Cu1 In1 Mg2 S4 (I-42m, no. 121) was studied in r²SCAN, without spin-orbit coupling, over all directions, where its CBM effective mass equals 0.25 m₀.
Al1 Au1 Zn1 (F-43m, no. 216) was studied in DFT (r2SCAN), where its average volume per atom equals 18.1 Å3/atom.
A (001)-oriented surface of Hf5 O2 (C2/c, no. 15) was studied in r²SCAN+rVV10, where its electron work function equals 3.23 eV.
kappa-phase Zr9Re4B was studied in DFT (r2SCAN), where its average volume per atom equals 19.3 Å3/atom.
Si1 Ti1 (Fm-3m, no. 225) (nonmagnetic calculation) was studied in DFT (r2SCAN), where its ρ equals 3.83 g/cm³, its cohesive energy of the solid equals 5.13 eV per atom and its density of states at the Fermi level equals 0.212 per eV per atom. Experiment gives Si1 Ti1 (Pnma) a density of 4.21 g/cm³ (X-ray).
Cr1 La2 Mg1 O6 (P-1, no. 2) was studied in DFT (r2SCAN), where its magnetization M equals 0.00 μB/atom.
Within DFT (r2SCAN), the (201) surface of NdPd2Si (Pnma) is found to have an electron work function of 3.68 eV.
Within DFT (r2SCAN), In1 Sc1 Sn1 (Cmcm, no. 63) is found to have a G of 42 GPa and a modulus of elasticity of 104 GPa.
Within DFT (r2SCAN), La2MgO2Se2 (Ibam) is found to have an average volume per atom of 22.2 Å3/atom.
A (001)-oriented surface of Cu1 Ti2 (I4/mmm, no. 139) (slab: large) was studied in RPBE, where its adsorption energy of atomic hydrogen at the GGA-RPBE level equals -0.65 eV.
Within DFT (r2SCAN), Ga1 Rh5 Ta2 (Pbam, no. 55) is found to have a degree of current spin polarization (negative when minority-spin dominated) of 0.00 %, a minimum plasma frequency over all directions of 1.44 eV, a max. eigenvalue of the ωp tensor of 2.05 eV, a ρ0λ of 64.4 10⁻¹⁶ Ω m², a product of bulk resistivity and mean free path along the most favourable axis of 43.8 10⁻¹⁶ Ω m² and a worst-axis ρλ product of 88.4 10⁻¹⁶ Ω m².
Within PBE0, F48 Ga7 Mn1 Ta8 (P1, no. 1) (remark: the magnetic order is undecided) is found to have a highest magnetic moment on any atom of 4.34 Bohr magnetons and a saturation magnetisation μ_0M_s of 0.05 T.
Within DFT (r2SCAN), Heusler Au2ZrIn (Fm-3m) is found to have a ρ of 12.84 g/cm³, an energy relative to competing phases of 29 meV atom⁻¹, a cohesive energy of the solid of 4.26 eV per atom and a density of states at the Fermi level of 0.31 per eV per atom.
Ti4WC5 (I4/m) was studied in DFT (r2SCAN), where its ρ equals 7.15 g/cm³, its energy relative to competing phases equals 4 meV atom⁻¹, its cohesive energy of the solid equals 7.32 eV per atom and its density of states at the Fermi level equals 0.26 per eV per atom.
A (112)-oriented surface of Mo4 Nb1 Si3 (I4/mcm, no. 140) was studied in DFT (r2SCAN), where its electron work function equals 4.04 eV.
LaNi (Cmcm) was studied in DFT (r2SCAN), where its B0 equals 54 GPa.